Simulation summary

crystal  case  method  remark  result
free-standing (101) slab of tetragonal (P42/nmc) Hf0.5Zr0.5O2 with 6 cation layers  indexed on a 3.6 × 3.6 × 5.2 Å cell, Hf and Zr in alternate planes, 1×2 cell, bare, doped with 2 La for Hf and 1 O vacancy per 90 Å² cell, dopants in the second cation layer at the face with the lower vacuum level before doping  PBEsol on r2SCAN+rVV10 geometries  not checked against measurements  solution energy E_sol of La from hexagonal La2O3, with release of monoclinic HfO2 -0.525 eV per La; doping-induced change in the vacuum-level step (face with the higher undoped vacuum level minus face with the lower) 0.77 eV
a free-standing (-111) film of 6 cation layers cut from monoclinic (P21/c) ZrO2  bare, doped with 2 La for Zr and 1 O vacancy per 44 Å² cell, dopants in the second cation layer  one-shot HSE06 on r2SCAN+rVV10 orbitals and geometries  not checked against measurements; includes a move of the O vacancy to the surface  solution energy E_sol of La from hexagonal La2O3, with release of monoclinic ZrO2 0.513 eV per La
free-standing (101) slab of tetragonal (P42/nmc) HfO2 with 6 cation layers  indexed on a 3.6 × 3.6 × 5.2 Å cell, with 2 H2O taken up on each face, doped with 2 La for Hf and 1 O vacancy per 45 Å² cell, dopants in the outermost cation layer at the face with the lower vacuum level before doping  PBEsol on r2SCAN+rVV10 geometries  not checked against measurements; includes the doped film's leaving its phase; includes a lasting rearrangement of the host  solution energy E_sol of La from hexagonal La2O3, with release of monoclinic HfO2 -0.640 eV per La